{"compound": "Co1 Ir1 Mo1 W1", "space_group": "No. 47", "system": "constrained to the WMoIrPt lattice", "method": "r2SCAN", "⟨dNN⟩ [angstrom]": 2.730, "mean distance d_avg of the 12 nearest atoms from the Co site [angstrom]": 2.768}
{"compound": "Al4 Sb3 Se1", "space_group": "No. 25", "system": "constrained to the Sc4Sb3Se lattice", "method": "r2SCAN", "⟨dNN⟩ [angstrom]": 2.823, "mean distance d_avg of the 6 nearest atoms from the Al site [angstrom]": 2.916}
{"compound": "Mo2 S4 Te2 W1", "space_group": "No. 8", "system": "under uniaxial strain of +2% in the [010] direction, other dimensions fixed", "method": "rVV10", "⟨dNN⟩ [angstrom]": 2.502, "minimum first-shell distance around S [angstrom]": 2.415, "first-shell S bond distance (max.) [angstrom]": 2.471}
{"compound": "ordered GeS0.5Se1.5", "space_group": "No. 8", "system": "ε_biax = -3.6% in the (001) plane, all other strains zero", "method": "r²SCAN+D3(BJ)", "⟨dNN⟩ [angstrom]": 2.289, "minimum first-shell distance around Ge [angstrom]": 2.227, "first-shell Ge bond distance (max.) [angstrom]": 2.353}
{"compound": "27R-SiC", "space_group": "No. 160", "system": "under uniaxial strain of +3% in the [1-100] direction, other dimensions fixed", "method": "HSE06", "⟨dNN⟩ [angstrom]": 1.894, "minimum first-shell distance around Si [angstrom]": 1.892, "first-shell Si bond distance (max.) [angstrom]": 1.920}
{"compound": "O4 Sn1 Ti1", "space_group": "No. 65", "system": "constrained to the HfSnO4 lattice", "method": "r2SCAN", "⟨dNN⟩ [angstrom]": 2.048, "mean distance d_avg of the 6 nearest atoms from the Ti site [angstrom]": 2.035}
{"compound": "Ba2 O6 Pt1 Ti1", "space_group": "No. 225", "system": "constrained to the Ba2ZrPtO6 lattice", "method": "r2SCAN", "⟨dNN⟩ [angstrom]": 2.207, "mean distance d_avg of the 6 nearest atoms from the Ti site [angstrom]": 2.024}
{"compound": "Al1 Mg1 Y1", "space_group": "No. 74", "system": "constrained to the CaMgAl lattice", "method": "r2SCAN", "⟨dNN⟩ [angstrom]": 3.099, "mean distance d_avg of the 16 nearest atoms from the Y site [angstrom]": 3.503}
{"compound": "ordered Hf0.5Zr0.5O2", "space_group": "No. 59", "system": "+1.5% shear deformation between [010] and [100]", "method": "PBEsol", "⟨dNN⟩ [angstrom]": 2.067, "minimum first-shell distance around Hf [angstrom]": 2.064, "first-shell Hf bond distance (max.) [angstrom]": 2.065}
{"compound": "Ni5 Pt1", "space_group": "No. 187", "system": "ε_biax = +1.5% in the (0001) plane, all other strains zero", "method": "PBEsol", "⟨dNN⟩ [angstrom]": 2.474, "minimum first-shell distance around Pt [angstrom]": 2.604, "first-shell Pt bond distance (max.) [angstrom]": 2.653}
{"compound": "N3 Sc1 W1", "space_group": "No. 40", "system": "constrained to the YWN3 lattice", "method": "r2SCAN", "⟨dNN⟩ [angstrom]": 1.928, "mean distance d_avg of the 6 nearest atoms from the Sc site [angstrom]": 2.291}
{"compound": "Al2 As4 B1 Ga1", "space_group": "No. 38", "system": "constrained to the GaAl2BP4 lattice", "method": "r2SCAN", "⟨dNN⟩ [angstrom]": 2.196, "As-site bond distance averaged over the first neighbor shell [angstrom]": 2.244}
{"compound": "Cu2Se", "space_group": "C2/m", "system": "on the lattice of Cu2Te", "method": "rVV10", "⟨dNN⟩ [angstrom]": 2.509, "mean distance d_avg of the 6 nearest atoms from the Se site [angstrom]": 2.607}
{"compound": "Se5 Sn1 Zn4", "space_group": "No. 139", "system": "constrained to the Cd4SnSe5 lattice", "method": "r2SCAN", "⟨dNN⟩ [angstrom]": 2.644, "mean distance d_avg of the 6 nearest atoms from the Zn site [angstrom]": 2.854}
{"compound": "Cs2 Mg2 S4 Sr1", "space_group": "No. 12", "system": "ε_biax = +1.6% in the (001) plane, all other strains zero", "method": "HSE06", "⟨dNN⟩ [angstrom]": 2.753, "minimum first-shell distance around S [angstrom]": 2.395, "first-shell S bond distance (max.) [angstrom]": 2.526}
{"compound": "Hg1 Mg1 Se1 Te1", "space_group": "No. 8", "system": "constrained to the MnHgSeTe lattice", "method": "PBEsol", "⟨dNN⟩ [angstrom]": 2.620, "mean distance d_avg of the 4 nearest atoms from the Mg site [angstrom]": 2.630}
{"compound": "ordered HgS0.4Se0.6", "space_group": "No. 160", "system": "constrained to the Cd5S2Se3 lattice", "method": "r2SCAN", "⟨dNN⟩ [angstrom]": 2.598, "mean distance d_avg of the 4 nearest atoms from the Hg site [angstrom]": 2.613}
{"compound": "NiPt5Fe2", "space_group": "I4/mmm", "system": "-3.6% biaxial strain in the (001) plane, other dimensions held", "method": "r2SCAN", "⟨dNN⟩ [angstrom]": 2.641, "minimum first-shell distance around Ni [angstrom]": 2.641, "first-shell Ni bond distance (max.) [angstrom]": 2.656}
{"compound": "PMCA Cu2ZnSnS4", "system": "ε_biax = -3.6% in the (001) plane, all other strains zero", "method": "r2SCAN", "⟨dNN⟩ [angstrom]": 2.264, "minimum first-shell distance around Sn [angstrom]": 2.396, "first-shell Sn bond distance (max.) [angstrom]": 2.396}
{"compound": "Cd1 Pb1 Se4 Sn2", "space_group": "No. 47", "system": "+1.12% shear deformation between [100] and [010]", "method": "r2SCAN", "⟨dNN⟩ [angstrom]": 2.926, "minimum first-shell distance around Sn [angstrom]": 2.944, "first-shell Sn bond distance (max.) [angstrom]": 3.020}
{"compound": "Hf2 N1 Ta1", "space_group": "No. 65", "system": "constrained to the Hf2ZrN lattice", "method": "r2SCAN", "⟨dNN⟩ [angstrom]": 2.243, "mean distance d_avg of the 2 nearest atoms from the Ta site [angstrom]": 2.430}
{"compound": "Ba4 I1 Sb1 Te2", "space_group": "No. 139", "system": "constrained to the Ba4SbTe2Br lattice", "method": "HSE06", "⟨dNN⟩ [angstrom]": 3.438, "mean distance d_avg of the 6 nearest atoms from the I site [angstrom]": 3.572}
{"compound": "In2 O7 Ti2", "space_group": "No. 12", "system": "ε_biax = -3% in the (001) plane, all other strains zero", "method": "HSE06", "⟨dNN⟩ [angstrom]": 1.849, "minimum first-shell distance around O [angstrom]": 1.763, "first-shell O bond distance (max.) [angstrom]": 1.850}
{"compound": "Mn3 Nb2 Ti1", "space_group": "No. 123", "system": "under uniaxial strain of +1% in the [100] direction, other dimensions fixed", "method": "r2SCAN", "⟨dNN⟩ [angstrom]": 2.622, "minimum first-shell distance around Mn [angstrom]": 2.615, "first-shell Mn bond distance (max.) [angstrom]": 2.648}